Computed values

BiTe (R-3m); DFT (PBE) (remark: doubtful: it includes the strain energy of another functional's geometry); relative total energy (P-3m1 phase taken as zero) 124.6 meV/atom
ordered CdSe0.5Te0.5 (P3m1); PET-MAD-S 1.6 (machine-learned potential); relative total energy (P-3m1 phase taken as zero) -132.1 meV/atom
ordered Sn0.5Ge0.5 (F-43m); DFT-LDA; relative total energy (P-3m1 phase taken as zero) -93.99 meV/atom
wurtzite Si0.5Ge0.5; revPBE; relative total energy (P-3m1 phase taken as zero) 10.51 meV/atom